Within PET-OMAD-S+D3(BJ) (machine-learned potential), ordered Al₀.₅Ga₀.₅N (R3m) (+1.6% biaxial strain parallel to (0001)) is found to have a volume of 11.0 Å³ per atom.
Within vdW-DF2, MgCdPbZnSe4 (I-4) (-1% uniaxial strain along [110]) is found to have a volume of 31.7 Å³ per atom.
Mg₃AlB₈ (P6/mmm) was studied in r2SCAN meta-GGA, where its volume equals 9.2 Å³ per atom.
Within r2SCAN meta-GGA, K₂LiSb (F4̄3m) is found to have a volume of 30.3 Å³ per atom.